DFT results

1. Sr₂CaMoO₆ (space group Fm3̄m): SevenNet-0 (machine-learned potential) lowest optical-branch frequency at the BZ center (negative for an imaginary mode) -172.2 cm⁻¹
2. CuPt-ordered GaInAs₂ (space group R3m): PBEsol lowest optical-branch frequency at the BZ center (negative for an imaginary mode) 46.15 cm⁻¹
3. KAlTe₂ (space group I4/mcm), -2% biaxial strain parallel to (001): PBEsol lowest optical-branch frequency at the BZ center (negative for an imaginary mode) 62.58 cm⁻¹, average high-frequency dielectric constant 6.918, long-wavelength index of refraction (isotropic average) 2.630
4. SnSi₇ (space group P4̄3m), -1% biaxial strain parallel to (001): PBE lowest optical-branch frequency at the BZ center (negative for an imaginary mode) 92.57 cm⁻¹
5. MgCd₂PAs (space group P3m1): MACE-MPA-0 (machine-learned potential) lowest optical-branch frequency at the BZ center (negative for an imaginary mode) 67.11 cm⁻¹
6. w-AlN: r2SCAN lowest optical-branch frequency at the BZ center (negative for an imaginary mode) 249.5 cm⁻¹, average high-frequency dielectric constant 4.200, long-wavelength index of refraction (isotropic average) 2.050, extraordinary minus ordinary refractive index 0.046 [measured: electronic permittivity 4.6, refractive index 2.15 (infrared)]
7. 4H-SiC (space group P63mc), +1.5% biaxial strain in the (0001) plane, other dimensions held: PBE lowest optical-branch frequency at the BZ center (negative for an imaginary mode) 190.7 cm⁻¹, average high-frequency dielectric constant 7.207 [measured: unstrained SiC (4H, P63mc): electronic permittivity 6.78 (along c)]
8. CrBiO4 (space group Cmcm): SevenNet-0 (machine-learned potential) lowest optical-branch frequency at the BZ center (negative for an imaginary mode) -142.7 cm⁻¹
9. CdSiCS (space group P3m1), -1% uniaxial strain along [0001]: PBEsol lowest optical-branch frequency at the BZ center (negative for an imaginary mode) 77.43 cm⁻¹
10. Pb2TiSnO6 (space group P4/mmm): PBE lowest optical-branch frequency at the BZ center (negative for an imaginary mode) -248.5 cm⁻¹
11. CuCoPtNi (space group Pmmm): EAM (force field) lowest optical-branch frequency at the BZ center (negative for an imaginary mode) 146.0 cm⁻¹
12. LiLaO₂ (space group P4/mmm): PBE+D3(BJ) lowest optical-branch frequency at the BZ center (negative for an imaginary mode) -239.3 cm⁻¹
13. Sn₄C₃Ge (space group P4̄m2): PBEsol lowest optical-branch frequency at the BZ center (negative for an imaginary mode) 48.76 cm⁻¹
14. cubic perovskite SrTiO₃, [001] axis strained uniaxially by -1.5%: AM05 lowest optical-branch frequency at the BZ center (negative for an imaginary mode) -115.4 cm⁻¹
15. Sc₂InN₃ (space group P4/mmm), [001] axis strained uniaxially by +1.5%: PBEsol lowest optical-branch frequency at the BZ center (negative for an imaginary mode) 90.23 cm⁻¹
16. YTaO4 (space group Cmmm): PBEsol lowest optical-branch frequency at the BZ center (negative for an imaginary mode) -97.82 cm⁻¹, average high-frequency dielectric constant 4.916, long-wavelength index of refraction (isotropic average) 2.217
17. Ge₂Pb₃C₃Sn₂ (space group P3m1): MACE-MPA-0 (machine-learned potential) lowest optical-branch frequency at the BZ center (negative for an imaginary mode) 11.65 cm⁻¹
18. SnSi (space group F4̄3m), -1.5% biaxial strain parallel to (111): PBEsol lowest optical-branch frequency at the BZ center (negative for an imaginary mode) 348.5 cm⁻¹
19. TiTaRu₂ (space group P4/mmm), in the TiWRu₂ lattice: PET-OMat-S (machine-learned potential) lowest optical-branch frequency at the BZ center (negative for an imaginary mode) 121.2 cm⁻¹
20. TaWC₂ (space group P4/mmm): PBEsol lowest optical-branch frequency at the BZ center (negative for an imaginary mode) 116.0 cm⁻¹
21. wurtzite GaAs, [112̄0] axis strained uniaxially by +3.6%: LDA lowest optical-branch frequency at the BZ center (negative for an imaginary mode) 54.45 cm⁻¹
22. SrHfO₃ (space group P4/mbm), -4.5% biaxial (110) strain at constant perpendicular cell length: PBEsol lowest optical-branch frequency at the BZ center (negative for an imaginary mode) -105.9 cm⁻¹
23. Ba₂AlTaO₆ (space group P4/mmm): PBEsol lowest optical-branch frequency at the BZ center (negative for an imaginary mode) 105.8 cm⁻¹
24. vacancy-ordered double perovskite Cs₂PtCl₆, -1.5% biaxial strain parallel to (001): PBEsol lowest optical-branch frequency at the BZ center (negative for an imaginary mode) 48.87 cm⁻¹, average high-frequency dielectric constant 3.306, long-wavelength index of refraction (isotropic average) 1.818 [measured: unstrained Cs2PtCl6 (cubic I1_1, Fm-3m): refractive index 1.757 (at 589 nm)]